aqueous Si(OSiH3)2(OCH3)-OSiH3 + H3PO4 reaction (Si–O cleavage, SiO2 cluster model), with 3 extra explicit water molecules and 1 M etchant, via an associative route other than the lowest route identified; r2SCAN-D4/SMD//B3LYP-D4 (remark: this method missed its lab check); activation free energy at 25 °C (largest rise from the reactants or any earlier minimum) 73.0 kJ/mol
a single Ag adatom on Ir(111) under 3% of biaxial compression; PBEsol (remark: not checked against measurements); lowest hopping diffusion barrier 0.100 eV
HfZrO4 (space group Pc), Al on Hf's site next to Ti on Hf's site, polar orthorhombic phase, Hf and Zr in alternate (001) planes, charge -2, spin 1/2, about C1 symmetry; PBEsol on HSE06 geometries; total net spin on aluminum atoms 0.00 electrons; total net spin on hafnium atoms 0.02 electrons; total net spin on oxygen atoms 0.11 electrons; total net spin on titanium atoms 0.80 electrons; total net spin on zirconium atoms 0.07 electrons
TaN (space group No. 189), vacancy-mediated calcium diffusion, substitutional on the Ta site, paired with V_Ta; RPBE on r2SCAN geometries (remark: not checked against measurements; may not be converged with the cell's size); solute–vacancy binding energy (positive = attractive) -0.42 eV
clean (111) facet of bixbyite-structured Y2O3, Cl atom (bonded to Mo, and to Y of the surface; Cl-Mo 2.42 Å, Cl-surface Y 3.08 Å) of intact adsorbed MoO2Cl2, adsorbed at an areal density of 0.52/nm²; PBEsol ΔSCF on r2SCAN+rVV10 geometries (remark: its lab check passed, but had no case like this; partly dissociated, with a bond stretched by over 18%; at best metastable, as a reacted form is lower); EB(Cl 2p3/2) (adsorbate-free surface E_vac = 0, calibrated to one experimental line) 204.19 eV
rhombohedral LaAlO3, Er_Al defect; HSE06; maximum stable charge state 1 e; lowest stable defect charge state 0.00 e
the reaction Al(CH3)2Cl* → Al(CH3)2* + Cl* on Al/Ni-terminated NiAl(110) precovered with 22.4 Ni per nm², 0.94 nm² cell; r2SCAN+rVV10//rev-vdW-DF2 (remark: the same calculation in rev-vdW-DF2 missed its lab check on clean surfaces' barriers; the surface itself rearranges; may include the slab's own magnetism; the program warned about an electronic state; the layer rearranges into a higher form than its reference, and a lower one may exist); Ea from the adsorbed reactant 0.34 eV
gaseous RuH(iPr-amd)(CO)2⁺, cation of: dicarbonyl(N,N'-diisopropylacetamidinato)hydridoruthenium; ωB97M-V//ωB97X-D3(BJ); ground-state spin multiplicity (2S + 1) 2
monoclinic HfO2 (space group P21/c), Sn on Hf's site next to Sn on Hf's site, charge +1, spin 1/2, about C1 symmetry, nucleus: Hf with 7 O at 2.04 to 2.24 Å, 2.24 Å from the atom with the most spin; DD-PBE0 on HSE06 geometries (remark: the isotropic part lacks core polarization); ¹⁷⁷Hf isotropic hyperfine parameter a_iso -14.2 MHz; ¹⁷⁷Hf dipolar HFC A_dip (A∥ = A_iso + 2A_dip) -0.69 MHz
C2/m β-Ga2O3 with 5.56% I-for-O substitution (3.2×10²¹ dopants per cm³), periodic charge-neutral dopants, site bordering 3 Ga (1 fourfold-coordinated), lattice of the undoped crystal from r2SCAN, no spin-orbit coupling; LAK on r2SCAN geometries (remark: the same calculation in HSE06 missed its lab check); band-filling shift of the absorption edge for as many electrons in the rigid bands of the dopant-free host 1.893 eV; Drude effective mass of the dopant-free host with as many conduction electrons, modelled with rigid bands 0.587 m_0; unscreened intraband plasma energy ħω_p of the dopant-free host with the Fermi level rigidly shifted to the same electron density 2.73 eV
gaseous Ge(hmds)2, name: bis(bis(trimethylsilyl)amido)germanium; ωB97X-D3(BJ); q_Hirshfeld(Ge) 0.35 e; Hirshfeld charge on each bis(trimethylsilyl)amido ligand -0.17 e
reaction Rh(MeCp)(chd)* → Rh(cyclo[C(CH2)CHCHCHCH])(chd)* + H* on Rh(211) precovered with 7.3 CO per nm², 1.78 nm² cell, chd: 1,3-cyclohexadiene; harmonic transition-state theory on RPBE//rev-vdW-DF2 (remark: the barrier may be too high, as the path starts above the reactants' lowest state; may be too fast, as any rise to the separated fragments isn't counted; the reactant is unbound in this method, so this means little); log10(k1/s⁻¹), forward step, T = 200 °C 6.3; log10(k1/s⁻¹), forward step, T = 300 °C 7.3; log10(k1/s⁻¹), forward step, T = 400 °C 8.0
bixbyite In2O3 (space group No. 206), Co_In defect, charge -1, spin 3/2, on the In site with 6 O at a mean 2.19 Å, about C2 symmetry, nucleus: In with 6 O at 2.15 to 2.24 Å, 3.32 Å from the atom with the most spin, mean of 2 alike; HSE06 (remark: rough, as it's sensitive to the k-mesh; the isotropic part lacks core polarization); ¹¹⁵In isotropic hyperfine constant -8.53 MHz; ¹¹⁵In dipolar hyperfine coupling T (A∥ = A_iso + 2T) 0.35 MHz
reaction MoCp(CO)2(NO)* + H* → Mo(CO)2(NO)* + CpH* on Mo(111); optB88-vdW//rev-vdW-DF2 (remark: this method puts whole depositions too far uphill; an adsorbate's ring lies on the surface, and has nearly left its metal); reaction energy at infinite separation of the adsorbed species 0.50 eV
indium gallium oxide (amorphous, 1 In per 5 Ga), O atom (bonded to 3 Ga; 3.40 Å from the defect) at interstitial H (charge +1; as a hydroxyl; nearest metals Ga at 2.3 Å, Ga at 2.5 Å, Ga at 2.7 Å, In at 2.9 Å and In at 3.1 Å); HSE06 on r2SCAN geometries (remark: such values missed their lab check; a learned potential made the glass); C_Q(¹⁷O) 6.46 MHz
4H-SiC (space group P63mc), Be on Si's site next to interstitial F, 4H polytype, charge 0, spin 1/2, on the hexagonal site of Si, about Cs symmetry, nucleus: C with 4 Si at 1.88 to 1.89 Å, 2.84 Å from the atom with the most spin; DD-PBE0 on HSE06 geometries; isotropic ¹³C hyperfine coupling constant 21.3 MHz; dipolar ¹³C hyperfine coupling constant T (A∥ = a_iso + 2T) 6.12 MHz; Voronoi atomic spin population ρ 0.057 electrons
a-InGaZnO (In:Ga:Zn = 2:1:2), O atom (bonded to 1 In, 1 Ga and 1 Zn; 3.33 Å from the defect) at interstitial H (charge -1; as H on metal; nearest metals Zn at 1.6 Å, Ga at 1.8 Å, In at 2.8 Å, In at 3.1 Å and In at 3.3 Å); r2SCAN (remark: not checked against measurements; a learned potential made the glass; usually not the lowest form at this charge; without the cell's charged background, about 0.2 eV higher per unit of positive charge; with the core hole its sign may differ); initial-state O 1s core-level binding energy shift relative to the O average in the defect-free film 0.18 eV; initial-state O 1s core-level binding energy shift relative to the same atom in the defect-free structure 0.10 eV
intermediate in the gas-phase formation of Al(CH3)F2 and In(CH3)2F from AlF3 and In(CH3)3 via ligand exchange, singlet spin state, old bonds retained alongside the new; PBE0-D3(BJ)//ωB97X-D3(BJ) (remark: not checked against measurements); enthalpy relative to the separated reactants at 298 K -132.7 kJ/mol
reaction Sc(MeCp)3* → Sc(MeCp)2* + (MeCp)* on Al/Sc-terminated Al3Sc(111) precovered with 2.0 (MeCp) per nm², simulation cell of 2.03 nm² in the surface plane; RPBE//rev-vdW-DF2 (remark: the surface itself rearranges; the barrier may be too high, as the path starts above the reactants' lowest state; the layer rearranges into a higher form than its reference, and a lower one may exist; no saddle, and the path may rise further; the reactant is unbound in this method, so this means little); barrier along the proposed path, relative to the adsorbed reactant 1.21 eV
ZnO, (Ag_Zn + S_O) complex, lowest formation energy configuration for each q; r2SCAN (remark: not checked against measurements); minimum eigenvalue of the elastic dipole tensor P(q = -1), electron chemical potential at the VBM (positive for a defect that expands the host) 13.8 eV; second-largest principal value of the elastic dipole tensor Pij at q = -1 with the Fermi level at the valence band edge (positive sign for expansion) 15.1 eV; highest elastic dipole principal value for the defect with charge -1, Fermi level at the top of the valence band (expansion positive) 15.7 eV
baddeleyite (ZrO2), (Al_Zr + C_O) complex, charge +2, spin 1/2, on the O site with 3 Zr at a mean 2.09 Å, about C1 symmetry, nucleus: O with 1 C at 1.38 Å and 2 Zr at 2.13 to 2.19 Å, 1.38 Å from the atom with the most spin; HSE06; p-orbital spin population in the atom's PAW sphere 0.036 electrons
amorphous Ga2O3, Ga atom (bonded to 4 O; 2.97 Å from the defect) at an O vacancy (charge 0; the missing O was bonded to 3 Ga; nearest metals Ga at 2.1 Å, Ga at 2.1 Å, Ga at 2.3 Å, Ga at 3.0 Å and Ga at 3.2 Å); r2SCAN (remark: such values missed their lab check; a learned potential made the glass); C_Q(⁷¹Ga) -9.5 MHz; quadrupolar asymmetry 0.36
bare Ru(0001), band of the skeletal bend at CH bonded to two C and Ru (the lower in wavenumber of 2 such; one mode per cell) at the reacting site before the step C5H5* → C5H4* + H* (earlier: Cp is adsorbed alone), 1.0 nm² cell; r2SCAN+rVV10; contribution of the assigned motion to the band 65 %
amorphous La2Si2O7, reaction Si-O + NH3 → Si-NH2 + H-O of one molecule with one Si-O bond, mean over 2 typical bonds; PBE0-D3(BJ) on r2SCAN+rVV10 geometries (remark: barely checked against measurements; a learned potential made the glass; probably about 0.2 eV too low, to judge by coupled cluster on molecules; the search is unsure in glasses with a metal; at some sites the attacked bond doesn't fully break; a higher saddle may lie on the way; at some sites it includes a lasting rearrangement of the glass); transition state energy ETS (referenced to the free gas and pristine glass) 2.17 eV
a Ge dangling bond (backed by three Ge) with added H near the interface of GeO2 on Ge(001), 1.4 Å into the Ge from interface 2; HSE06 (remark: one site in one model; shallow levels aren't counted; a lower structure may be missing); charge state stable for all Fermi levels in the Ge band gap 0.00 e
(-111) crystal plane of beta-phase ZrF4, as a surface, reaction Zr(Me2amd)2* + 2 F* → Zr vacancy + ZrF2(Me2amd)2(g) (Me2amd = N,N'-dimethylacetamidinate) at a top Zr atom (originally bonded to 6 F), lateral cell area of 1.80 nm²; HSE06-D3(BJ)//r2SCAN+rVV10 (remark: not checked against measurements); etch product desorption energy 2.43 eV
hydroxylated α-cristobalite SiO2(101) (single silanols, 4.9 OH/nm²), band of the bend of OH bonded to Si (mixed with the motion of the slab's own bonds; one mode per cell) at the reacting site before the step O-HfCl3* + H2 → O-HfHCl2* + HCl (earlier: HfCl4 binds at O-H and loses Cl as HCl), lateral cell size 1.6 nm²; HSE06-D3(BJ) (remark: not checked against measurements; less sure, as it couples to atoms that were held); IIR per cell (E ⊥ surface) 40 km/mol
O-vacancy–2H complex near the interface of an orthorhombic Hf0.5Zr0.5O2(100) layer on amorphous SiO2, in orthorhombic Hf0.5Zr0.5O2, 5.9 Å from interface 1; r2SCAN (remark: one site in one model; the passivant doesn't stay bonded at the defect; the same calculation in HSE06 missed its lab check); (+4/+2) charge transition level above the VBM of orthorhombic Hf0.5Zr0.5O2 1.69 eV
beta-Si3N4, (C_N + V_N) complex, 3-fold Si-coordinated N site (mean distance 1.74 Å) and 3-fold Si-coordinated N site (mean distance 1.74 Å), total magnetic moment 1 μB for q = -1 and 0 μB for q = -2, metastable configuration for q = -1; HISS (remark: the pair isn't bound at some charges; this method missed its lab check); (2-/1-) charge transition level above the VBM 4.16 eV; (2-/1-) charge transition level below the CBM 2.46 eV
IrO2 (space group No. 136), vacancy-mediated tin diffusion, substitutional on the Ir site, paired with V_Ir; RPBE on r2SCAN geometries (remark: not checked against measurements; a structure wasn't relaxed in its final electronic state); solute–vacancy binding energy (positive = attractive) 0.02 eV
AlAs (space group No. 216), [110] compression with full transverse and shear relaxation; r2SCAN (remark: past the first instability in r2SCAN; on a coarse k-mesh that may miss the band edges); Eg at the highest stress reached with r2SCAN 0.00 eV
the aqueous cleavage of the Si-O bond of Si(OH)2-O in the ring Si(OH)2O(SiH2O)4 (a cluster model of SiO2) by water (helped by NH3), 3 further explicit waters, etchant at 1 mol/L, associative path; LC-ωPBE-D3(BJ)/SMD//B3LYP-D4 (remark: this method missed its lab check; the change with temperature is unreliable); log10 k (Eyring, per bond, k in s⁻¹, 80 °C, 1 M etchant) 2.5